Calculated properties

With r2SCAN with independent particles and HSE06's gap, we obtain for stannite CuZn2GaSe4 (I-42m) (gap: HSE06, wavelength: 589, thickness: 500) a spread in the absorption edge across light polarizations of 0.08 eV, an abs. coeff. (589 nm) of 3.60 per μm, a maximum theoretical power conversion efficiency (PCE) of a solar absorber layer 500 nm thick of 25.0 % and an IPA optical dielectric constant of 6.80.
With r2SCAN+rVV10 with independent particles and HSE06's gap, we obtain for In3AlO6 (R-3) (gap: HSE06, wavelength: 589, thickness: 500) a spread in the absorption edge across light polarizations of 0.11 eV, an abs. coeff. (589 nm) of 0.00 per μm, a maximum theoretical power conversion efficiency (PCE) of a solar absorber layer 500 nm thick of 0.2 %, an IPA optical dielectric constant of 3.71 and a ν$_d$ of 30.9.